Crystal  Space group  System  Theory  Remark  Result
monoclinic HfZrO4 (HZO)  Pc  Al_Zr center, polar orthorhombic phase, Hf and Zr in alternate (001) planes, charge 0, spin 1/2, about C1 symmetry, nucleus: Al with 6 O at 1.92 to 2.00 Å, part of the defect, 1.97 Å from the atom with the most spin  hybrid DFT (HSE06)  a lower, rearranged state exists  aluminum-27 nuclear quadrupole coupling eQV_zz/h 3.12 MHz; EFG asymmetry parameter η 0.64; local spin population from Voronoi analysis -0.008 electrons; Ns↑ − Ns↓ in the atom's PAW sphere -0.003 electrons; p-orbital spin population in the atom's PAW sphere -0.004 electrons; integrated d spin density inside the atomic PAW sphere -0.001 electrons
fluorinated α-Al2O3(0001), with 15.3 F per nm²  -  ligand transfer F* + Al(CH3)3 → CH3* + AlF(CH3)2, which hands CH3 to a top Al atom (originally bonded to 3 O and 3 F), 1.37 nm² cell  RPBE//r2SCAN+rVV10  r2SCAN+rVV10 missed its lab check on barriers; a surface atom is also pulled from its site  ΔE‡ relative to the adsorbed state 1.63 eV; transition-state energy relative to the separated reactants 1.87 eV; Ea,rev (from the adsorbed products) 1.26 eV
short-circuited metal-ferroelectric-metal capacitor of P4mm BaTiO3(001) with SrO-terminated SrIrO3(001) as the metal  -  tFE = 17 cation layers, TiO2-terminated, cubic perovskite SrIrO3 strained to the FE lattice, sharp interfaces, single domain  r2SCAN+rVV10  the same calculation in HSE06 missed its lab check  Schottky barrier for electrons ΦBn (P away from the contact) 1.09 eV; n-type SBH (polarization into the interface) 0.46 eV; φBp at the interface where P points from the electrode into the film 1.12 eV; p-type Schottky barrier with polarisation pointing towards the interface 1.75 eV
the aqueous half-reaction [RuF(H2O)5]³⁺ + e⁻ ⇌ [RuF(H2O)5]²⁺  -  -  ωB97M-V/C-PCM//B3LYP-D4 with no outer waters and a literature proton hydration energy  the same calculation in ωB97M-V/SMD missed its lab check  E°_red (vs. SHE) 3.55 V
an O vacancy near the interface of Al2O3 on GaN(0001)  -  1.1 Å into the amorphous Al2O3 from interface 2, the N face, (000-1), of GaN against Al2O3, at a site bonded to 3 Al, Fermi level at the VBM of GaN, against O2 molecules  DFT (r2SCAN)  one site in one model; the defect moves or rebonds away from this site; not converged with the cell's size; not checked against measurements  formation energy of the -2 charge state 12.59 eV
amorphous phase of InGaZnO4 (270 K/ps quench)  -  Zn atom (bonded to 4 O at 1.91 to 2.11 Å), melt-quench model no. 4, without defects  r2SCAN with semicore states  such values missed their lab check; a learned potential made the glass  ⁶⁷Zn quadrupolar coupling constant C_Q -26.5 MHz
gaseous Rh(NH2)3  -  name: triamidorhodium  ωB97M-V without VV10//ωB97X-D3(BJ)  -  dipole moment 0.00 D
2H-molybdenum(IV) sulfide  P6_3/mmc  Rh_Mo center  r2SCAN+rVV10  this charge state isn't settled  net atomic charge of Rh from Bader analysis, defect charge state +1 0.43 e; net atomic charge of Rh from Bader analysis, defect charge state 0 0.38 e
amorphous 1:3:2 indium-gallium-zinc oxide  -  O atom (bonded to 1 In and 2 Ga; 1.69 Å from the defect) at interstitial H (charge -1; as a hydroxyl; nearest metals Ga at 2.4 Å, Ga at 2.5 Å, Ga at 2.5 Å, Ga at 2.7 Å and In at 3.3 Å)  HSE06 on r2SCAN geometries  such values missed their lab check; a learned potential made the glass; it may ionize in a larger cell; metals trap two of the electrons, and in HSE06 such forms are almost never as stable as charge +1; the sign means little, as η is near 1  NQCC C_Q for ¹⁷O -4.25 MHz
aqueous conversion of [Fe(CN)2(H2O)4] (octahedral, quintet, ligand bound by 2 C) to [Fe(CN)2(H2O)4] (octahedral, singlet, ligand bound by 2 C)  -  ligand, in any protonation state: cyanide  ωB97M-V/SMD//B3LYP-D4 with no outer waters  not checked against measurements  standard Gibbs energy difference (products − reactants) at 25 °C 58.6 kJ/mol
polar orthorhombic (Pca21) Hf0.5Zr0.5O2 with Sm on 18.8% of the cation sites and compensating vacancies on 4.69% of the O sites  -  fully relaxed Hf13Zr13Sm6O61 supercell, one special quasi-random structure  DFT (r2SCAN)  the polar phase is strongly distorted; a more distorted form of the stress-free polar phase is lower  mean static dielectric constant at fixed strain 26.2; εa at fixed strain (static, long axis) 21.9; strain-clamped static dielectric constant εbb 25.6; static relative permittivity εr along the polar c-axis at constant strain 31.2
amorphous 5:1:6 indium-gallium-zinc oxide  -  O atom (bonded to 3 In and 1 Ga; 3.90 Å from the defect) at interstitial H (charge +1; as a hydroxyl; nearest metals Zn at 2.4 Å, Zn at 2.5 Å, In at 2.5 Å, Zn at 2.5 Å and Ga at 2.6 Å)  HSE06 on r2SCAN geometries  such values missed their lab check; a learned potential made the glass  NQCC C_Q for ¹⁷O 2.57 MHz
gaseous MoCp(OMe)2⁺  -  singlet, cation of: (cyclopentadienyl)dimethoxomolybdenum  r2SCAN-D4//ωB97X-D3(BJ)  -  singlet–triplet electronic energy gap (ET − ES) 0.11 eV
pristine p(2×2)-reconstructed Ge(100) with buckled dimers  -  B atom (in B2H6; bonded to 3 H, and to Ge of the surface) of reacted B2H6 (rearranged), coverage = 0.78/nm2  HSE06 ΔSCF on r2SCAN+rVV10 geometries  not checked against measurements; other products may be lower  B 1s core-level shift with respect to B bound to 4 H and another B in gaseous B2H6 -3.69 eV
wet-etch step in which aqueous HF2⁻ breaks the Si-Ge bond of the SiGe cluster model SiH(GeH3)F-GeH3  -  extra explicit waters: 3, etchant: 1 M, mechanism: associative  LC-ωPBE-D3(BJ)/SMD//B3LYP-D4  this method missed its lab check  free energy of the product complex with respect to the isolated reactants at 25 °C -82.5 kJ/mol
hexagonal WC (tungsten carbide)  P-6m2  1/3[2-1-10](01-10) slip  RPBE on r2SCAN geometries  not checked against measurements  unstable stacking fault energy γ_usf with relaxation only normal to the slip plane 4672 mJ/m²
polar orthorhombic (Pca21) ZrO2 with Y on 6.25% of the cation sites and compensating vacancies on 1.56% of the O sites  -  ε = 0% (biaxial), (001) film, Zr30Y2O63 SQS supercell, uniform P reversal along the tetragonal-mediated path  r2SCAN+rVV10  not checked against measurements  polarization reversal barrier 31.9 meV per formula unit; energy offset of the reversed-polarization state from the starting state, without dopant migration 14.4 meV per formula unit; Psp (half the switching charge along c) 48.0 μC/cm²
reaction RuCp2(g) + 2 HCHO(g) → Ru(s) + 5 C2H2(g) + 2 CO(g) + 2 H2(g)  -  -  ωB97M-V with measured sublimation enthalpies  this method missed its lab check  reaction enthalpy ΔH at T = 298 K 9.68 eV
GeSi3  P-4m2  K on Ge's site, an ordered alloy  DFT (r2SCAN)  this charge state isn't settled; may be far off, from a poor partition  net atomic charge of K from Bader analysis, defect charge state +1 0.73 e; net atomic charge of K from Bader analysis, defect charge state -1 0.72 e
(111) surface of iridium with 25% of its fcc hollows occupied by oxygen in a 2×2 superstructure  -  intact adsorbed ClF3, coverage = 0.98/nm2  r2SCAN on r2SCAN+rVV10 geometries  partly dissociated, with a bond stretched by over 18%; at best metastable, as a reacted form is lower  WF after adsorption 5.99 eV
the gas-phase reaction NbCl5 → NbCl4 + Cl  -  -  a collision-limit estimate on ωB97M(2)//PBE0-D3(BJ) with Lindemann falloff  not checked against measurements  log10 of an upper bound on the rate constant in s⁻¹ at 300 °C, in 100 Pa of N2 -8.3
gaseous BH  -  name: boron monohydride  r2SCAN-D4//ωB97X-D3(BJ)  this method's mean absolute error is over its lab check's limit  ionisation energy (vertical) 9.36 eV
H interstitial in 2:3:1 (In:Ga:Zn) amorphous In-Ga-Zn oxide  -  174-atom supercell, sample 1, EF at the CBM, referenced to ½H2  hybrid DFT (HSE06)  a learned potential made the glass; the activation energy is too high, to judge by measurements  sum of the lowest formation energy and the long-range migration barrier, charge +1 0.55 eV
second transition state (TS2) in the mechanism by which H2SO4 cleaves the Ge–O bond of Ge(OH)3-OGe(OH)3 (a cluster representing GeO2) in water  -  3 further explicit waters, etchant at 1 mol/L, its parts already together, associative path; at this point: H transfer  B3LYP-D4/C-PCM  -  length of the Ge–O bond to the leaving group 1.893 angstrom; magnitude of the imaginary vibrational frequency 476 1/cm
gas-phase reaction VOCl3 + HF → VOFCl2 + HCl  -  -  PBE0-D3(BJ)  not checked against measurements; the barrier from the reactants' complex may be much higher  single-step enthalpy barrier at 298 K from separated reactants 43.2 kJ/mol; single-step activation entropy from isolated reactants at T = 298 K, p = 1 bar -135 J/(mol K)
acetic acid adsorbed on hydroxylated anatase TiO2(001), with 4.7 terminal OH per nm²  -  adsorbed without dissociation, 0.78/nm²  RPBE-D3//r2SCAN+rVV10  not checked against measurements; the real surface's reconstruction is left out  E_slab+ads − E_slab − E_ads,free -0.69 eV
inward diffusion of F at the Si-terminated CoSi2(111) surface  -  2.0 F atoms/nm², from its most stable site on the surface to that up to 2.58 Å deep  r2SCAN+rVV10 on rescaled rev-vdW-DF2 geometries  not checked against measurements; the thin clean slab is slightly more stable with its upper planes slid; the saddle leads to a state with a displaced host atom  overall electronic energy barrier (w/o ZPVE) 4.84 eV
pseudomorphic Ni on Co(0001)  -  -  r2SCAN+rVV10  this method missed its lab check on wetting  energy change per atom on transferring metal from its unstrained bulk to monolayer 1 (negative when it wets) -0.14 eV; differential formation energy per atom of monolayer 2 (reference: unstrained bulk metal) 0.07 eV; differential formation energy per atom of monolayer 3 (reference: unstrained bulk metal) -0.03 eV; formation energy of the first monolayer per unit area, from the bulk metal and the bare substrate -0.42 J m⁻²; monolayer binding energy per adatom, relative to atoms in vacuum, for the first ML (> 0 if bound) 4.99 eV; energy of the substrate-capped first monolayer relative to the uncapped overlayer, per film atom 0.21 eV
gas-phase reaction CoCl2(PMe3) → CoCl2 + PMe3  -  -  a collision-limit estimate on ωB97M-V//PBE0-D3(BJ)  not checked against measurements; a ground state's spin is unsure  log10 of the upper-bound first-order rate constant (s⁻¹) in the high-pressure limit at 200 °C 3.6; log10 of the upper-bound first-order rate constant (s⁻¹) in the high-pressure limit at 300 °C 5.9; log10 of the upper-bound first-order rate constant (s⁻¹) in the high-pressure limit at 400 °C 7.5
substitutional Ga atom in the top layer of W(100)  -  -  rev-vdW-DF2  this method missed its lab check on pure metals  substitutional impurity formation energy (μ_Ga set by gaseous GaH3 minus 3/2 H2, μ_W by bulk solid W) -2.99 eV; ΔE_seg (this site minus the equivalent site at 4.6 Å depth) -2.59 eV
B in place of one Si atom in the top plane of the Si-terminated MnP-type RhSi(011) surface  -  indices refer to a cell with b < a < c  r2SCAN+rVV10 on rescaled rev-vdW-DF2 geometries  the same calculation in rev-vdW-DF2 missed its lab check on pure metals  substitutional impurity formation energy (μ_B set by gaseous BH3 minus 3/2 H2, μ_Si by bulk solid Si) 0.33 eV; ΔE_seg (this site minus the equivalent site at 4.2 Å depth) -0.61 eV
prereaction complex for the ligand exchange Rh(CH2CHCH2)3(g) + Al(CH3)2Cl(g) → Rh(CH2CHCH2)2Cl(g) + Al(CH2CHCH2)(CH3)2(g)  -  singlet state  ωB97X-D3(BJ)  -  relative entropy at 298 K and 1 bar (vs. separated reactants) -205.4 J/(mol K); additional inter-reactant Rh–Al bond distance 2.73 angstrom; Rh–Al Mayer BO (additional inter-reactant bond) 0.19; Σq_Hirshfeld (atoms of reactant 1) 0.40 e